First-principles data

Formula & Space group & Case & Method & Remark & Result & expt. \\
\hline
cubic TiSrO$_3$ & - & -3% uniaxial strain parallel to [111] & HSE06 & - & computed min. direct gap 3.442 eV & unstrained TiSrO3 (cubic perovskite, Pm-3m): smallest direct gap 3.75 eV (Γ-Γ) \\
ordered SrZr$_{0.5}$Ti$_{0.5}$O$_3$ & P4mm, #99 & under 4 GPa pressure & PBEsol & - & cell length a 5.600 Å; c 4.058 Å; crystallographic density D$_x$ 5.355 g/cm^3; mean nearest-neighbour (NN) spacing 2.073 Å; shortest O nearest-neighbour distance 1.822 Å; longest O–X distance (X = first-shell neighbor) 2.063 Å & - \\
ordered SnS$_{0.2}$Se$_{0.2}$Te$_{0.6}$ & I4mm, #107 & biaxially strained by +3% in the (110) plane & PBE & - & out-of-plane strain normal to (110) -0.408 % & - \\
PbHfBa$_2$O$_6$ & P4/mmm, #123 & +2.4% strain along [001], no Poisson relaxation & r2SCAN+SOC & - & computed min. direct gap 0.790 eV & - \\
FeHfH$_2$ & Cmmm, #65 & - & MACE-MPA-0 (machine-learned potential) & - & volume per atom 8.7 Å³ per atom & - \\
ordered In$_{0.5}$Ga$_{0.5}$Se & R3m, #160 & - & PBE+D3(BJ) & - & cell length a 3.896 Å; c 24.39 Å; crystallographic density D$_x$ 5.323 g/cm^3; mean nearest-neighbour (NN) spacing 2.571 Å; shortest Se nearest-neighbour distance 2.515 Å; longest Se–X distance (X = first-shell neighbor) 2.632 Å & - \\
SnNbSr$_2$O$_6$ & P4/mmm, #123 & under 12 GPa pressure & PET-OMat-S (machine-learned potential) & - & volume per atom 13.0 Å³ per atom & - \\
ordered ZrSn$_{0.5}$Si$_{0.5}$O$_4$ & I-4m2, #119 & biaxially strained by -1% in the (001) plane & PBE & - & computed bandgap 3.44 eV & - \\
HfSi & Cmmm & on the lattice of TiSi & PBEsol & without LO-TO splitting & highest Γ-point phonon frequency 410 cm-1 & - \\
MoOs2Al & Fm-3m & on the lattice of MoFe2Al & LDA & - & electronic density of states near the Fermi level (within about 0.2 eV) 0.419 states/eV per atom; avg. Fermi velocity v$_F$ 4.713 10⁵ m/s & - \\
ordered Ge$_{0.5}$Si$_{0.5}$O$_2$ & F-43m, #216 & - & r2SCAN & - & computed min. direct gap 5.075 eV & - \\
Ge2WCrTe6 & - & sheet, +2.4% biaxial strain in its plane & PBEsol & - & mean nearest-neighbour (NN) spacing 2.611 Å; distance between the outermost atomic planes 3.342 Å; shortest W nearest-neighbour distance 2.772 Å; longest W–X distance (X = first-shell neighbor) 2.772 Å & - \\
ordered AgGa$_{0.5}$Al$_{0.5}$O$_2$ & C2/m, #12 & under 15 GPa pressure & PET-OMAD-S+D3(BJ) (machine-learned potential) & - & volume per atom 9.8 Å³ per atom & - \\
Ti$_2$BiKO$_6$ & P4/mmm, #123 & - & HSE06 & - & computed min. direct gap 3.629 eV & K0.5Bi0.5TiO3 (alloy, P4mm): optical gap 3.01 eV (ceramic, direct, (αhν)^2 plot, UV-visible Tauc plot) \\
Ca2ZnN2 & I4/mmm & - & PET-OMAD-S (machine-learned potential) & - & VRH shear modulus G 42.75 GPa; VRH-averaged elastic modulus E 109.5 GPa; single-crystal elastic constant C11 142.6 GPa; single-crystal elastic constant C12 43.06 GPa; single-crystal elastic constant C13 41.68 GPa; single-crystal elastic constant C33 223.1 GPa & - \\
MoTiBa$_2$O$_6$ & Fm-3m, #225 & - & optB88-vdW & - & volume per atom 13.2 Å³ per atom & - \\